DFT results

compound	symmetry	theory	d(log moment)/d(log volume)	K [GPa]
Mg1 Ni1 Rh2	P4/mmm, No. 123	DFT-r2SCAN	1.51	174